Calculated properties

crystal & symmetry & system & functional & remark & result \\
\hline
La$_{3}$CoGa intermetallic & C2/m & - & r²SCAN & - & states at the Fermi level 0.72 per eV per atom \\
Sr$_{2}$Au$_{4}$Zn$_{3}$Ga intermetallic & P$\bar{4}$m2 & - & r²SCAN & - & quadrupole coupling size (Ga) 1.73 MHz; highest NQR line (Ga) 0.863 MHz \\
Ni(SO$_{4}$)$_{2}$ & C2/m & - & r²SCAN+U+rVV10 & - & effective density of valence states at 300 K 6.7e+20 per cm³; distance to the next valence band of its spin 0.08 eV; distance to the valence top of the other spin 0.25 eV \\
Ti$_{3}$Pd$_{4}$Au intermetallic & Pmma & - & r²SCAN & - & states at Fermi level with spin-orbit coupling 0.63 per eV per atom \\
Sc$_{4}$Bi$_{3}$ intermetallic & I$\bar{4}$3d & - & r²SCAN+rVV10 & - & site moments (Sc) 0.52 μB; site moments (Bi) -0.06 μB \\
CoNi$_{14}$Pt intermetallic & Amm2 & - & r²SCAN & - & resistivity times mean free path along worst axis 9.59 ×10⁻¹⁶ Ω m²; spin polarisation of current 57 % \\
potassium beryllium tin fluoride (K$_{2}$Be$_{2}$SnF$_{8}$) & R$\bar{3}$m & - & r²SCAN & - & mean Bader basin volume (K) 17.1 Å³; mean Bader basin volume (Be) 1.3 Å³; mean Bader basin volume (Sn) 19.1 Å³; mean Bader basin volume (F) 14.3 Å³ \\
MgMnPdPt intermetallic & I$\bar{4}$m2 & - & r²SCAN & - & sizes of spin moments (with spin-orbit coupling, Mn) 4.13 μB \\
LaNi2SbP & P4/nmm & 121Sb Mössbauer spectrum & r²SCAN & - & isomer shift against InSb (Sb) 2.09 mm/s; quadrupole coupling (Sb) -2.53 mm/s; field gradient Vzz (Sb) 5.76 ×10²¹ V/m²; field gradient's asymmetry (Sb) 0.00 \\
Ca$_{3}$PdAu$_{2}$Sn$_{3}$ intermetallic & P$\bar{6}$2m & - & r²SCAN & - & states at the Fermi level 0.60 per eV per atom \\
manganese indium protactinium oxide (MnInPaO$_{6}$) & P312 & - & HSE & - & calculated least direct gap 3.64 eV; calculated band gap with spin-orbit coupling 3.37 eV \\
MgIn8Sn2 & C2/m & - & r²SCAN & - & resistivity times mean free path along worst axis 27.5 ×10⁻¹⁶ Ω m² \\
SrCoO$_{2}$Br & Cmcm & - & r²SCAN+U & - & mean electron mass 1.70 electron masses \\
LaYPd$_{2}$ intermetallic & P2$_{1}$/m & - & r²SCAN & - & plasma frequency 3.84 eV; rms Fermi velocity 4.40 ×10⁵ m/s; resistivity times mean free path 15.8 ×10⁻¹⁶ Ω m²; lowest plasma frequency 2.95 eV; highest plasma frequency 4.64 eV; resistivity times mean free path along best axis 11.1 ×10⁻¹⁶ Ω m² \\
barium copper hafnium sulfide (Ba$_{2}$CuHfS$_{5}$) & Cmc2$_{1}$ & - & r²SCAN+rVV10 & - & field gradient Vzz (Cu) -4.09 ×10²¹ V/m²; field gradient's asymmetry (Cu) 0.68; quadrupole coupling size (Cu) 21.8 MHz; highest NQR line (Cu) 11.7 MHz; field gradient Vzz (Hf) -14.1 ×10²¹ V/m²; field gradient's asymmetry (Hf) 0.60 \\
SmPdCd & P-62m & - & r²SCAN & metallic, and in good metals electrons carry most of the heat & bulk over shear modulus 3.45; longitudinal sound speed 3.61 km/s; transverse sound speed 1.65 km/s; mean sound speed 1.86 km/s; Debye temperature 197 K; minimum lattice thermal conductivity 0.49 W/(m K) \\
palladium gold fluoride (PdAu$_{2}$F$_{8}$) & P2$_{1}$/c & - & r²SCAN & - & bulk over shear modulus 1.93; longitudinal sound speed 2.65 km/s; transverse sound speed 1.47 km/s; mean sound speed 1.63 km/s; Debye temperature 200 K; minimum lattice thermal conductivity 0.53 W/(m K) \\
Fe$_{5}$Sn intermetallic & C2/m & - & r²SCAN & - & bulk modulus 153 GPa \\
lithium barium protactinium telluride (LiBaPaTe$_{3}$) & P2$_{1}$/m & - & r²SCAN+rVV10 & - & volume 33.3 Å³ per atom \\
copper zinc oxide (Cu$_{2}$ZnO$_{4}$) & P$\bar{1}$ & - & r²SCAN & - & calculated least direct gap 0.57 eV \\
barium bismuth antimonide (Ba$_{2}$Bi$_{3}$Sb$_{2}$) & C2/m & - & r²SCAN+rVV10 & - & plasma frequency 3.75 eV; rms Fermi velocity 6.95 ×10⁵ m/s; resistivity times mean free path 25.8 ×10⁻¹⁶ Ω m²; lowest plasma frequency 2.17 eV; highest plasma frequency 4.46 eV; resistivity times mean free path along best axis 19.4 ×10⁻¹⁶ Ω m² \\
sodium silver fluoride (NaAg$_{5}$F$_{8}$) & C2 & - & r²SCAN & - & nearest neighbours (Ag–F) 2.13 Å; nearest neighbours (Na–F) 2.31 Å \\
ScAgAu2Zn2 & P-3m1 & - & r²SCAN & - & electrons per atom (filled shells, Sc 3d) 2.0; band centre from the Fermi level (filled shells, Sc 3d) -2.36 eV; electrons per atom (filled shells, Ag 4d) 9.8; band centre from the Fermi level (filled shells, Ag 4d) -5.06 eV; electrons per atom (filled shells, Au 5d) 9.7; band centre from the Fermi level (filled shells, Au 5d) -5.04 eV \\
sodium radium iridium hydride (NaRaIrH$_{6}$) & F$\bar{4}$3m & - & r²SCAN & - & nearest neighbours (Ir–H) 1.67 Å; nearest neighbours (Na–H) 2.84 Å; nearest neighbours (Ra–H) 2.84 Å \\